Calculated properties

When a surface Ru atom (bonded to H, O and 9 Ru; 1.1 Å below the adsorbate-free surface's top heavy atom; one of 2 alike) beside reacted SiH3(NiPr2) (split into C6H14NSi (on O and Ru) and 3 × H (on Ru)) on Ru(0001) surface with a 1/4 ML p(2×2) oxygen adlayer in hcp hollow sites (at a coverage of 0.99/nm²) is calculated with r²SCAN on r²SCAN+rVV10 geometries (remark: other products may be lower), the Bader charge of Ru (ground state) is 0.27 e and the Bader charge of Ru (with the core hole, counting its charge) is -0.05 e.

When a Ru atom (in O2Ru; bonded to 2 O, and to 4 Mo of the surface) of reacted RuO4 (split into ORu (on Mo) and 3 × O (on Mo)) on adsorbate-free Mo(110) (at a coverage of 0.89/nm²) is calculated with r²SCAN on r²SCAN+rVV10 geometries (remark: other products may be lower), the Bader charge of Ru (ground state) is 0.04 e, the Bader charge of Ru (with the core hole, counting its charge) is -0.11 e and the adsorbate's gain of Bader electrons with the core hole (which overstates the charge transfer) is 1.08.